orthorhombic ErMnO3
functional: r2SCAN+U
one-dimensional rms displacement of Er atoms at 298 K: 0.066 angstrom
one-dimensional rms displacement of Mn atoms at 298 K: 0.062 angstrom
one-dimensional rms displacement of O atoms at 298 K: 0.075 angstrom

Cr3AlB4 (Pmmm, no. 47)
functional: r²SCAN
one-dimensional rms displacement of Cr atoms at 298 K: 0.050 angstrom
one-dimensional rms displacement of Al atoms at 298 K: 0.062 angstrom
one-dimensional rms displacement of B atoms at 298 K: 0.059 angstrom